First-principles data

formula, space group, theory, mean Bader charge (Sr) [e], mean Bader charge (Hg) [e], mean Bader charge (Ge) [e], mean Bader charge (Se) [e]
SrHgGeSe4, "Ama2, #40", r2SCAN+rVV10, 1.55, 0.45, 1.04, -0.76